We ran r²SCAN on the (0001) surface of LiSc3Ru2 in P-3m1 and found that its work function is 2.87 eV.

When monoclinic BeF4Sr in P21/c is calculated with r2SCAN+rVV10, the net magnetic moment is 0.00 μB per atom.